[MACE-MPA-0 (machine-learned potential)] HgZnS2 [P3m1]: lowest optical phonon at the zone centre (negative if imaginary) = 46.21 cm⁻¹
[r2SCAN] RbLaTa2O7 [P4/mmm], +1% biaxial strain in the (110) plane: volume = 16 Å³ per atom